Ru(0001)-p(2×2)-O (θ = 1/4, hcp sites), surface Ru atom (bonded to H and 9 Ru, and to C of the adsorbate; 1.2 Å below the adsorbate-free surface's top heavy atom) beside intact adsorbed (benzene)(1,3-cyclohexadiene)ruthenium, 0.99 nm⁻² coverage by r²SCAN+rVV10 → Ru-H bond distance 1.91 Å, Ru-Ru bond length (min) 2.58 Å, largest bond length d(Ru–Ru) 2.73 Å, r(Ru_surf–C_ads) 2.40 Å